Calculated properties

monoclinic MnScNa2O4 (P2/m)
functional: DFT (r2SCAN)
Mn-site bond length averaged over the 6 nearest neighbours: 2.073 angstrom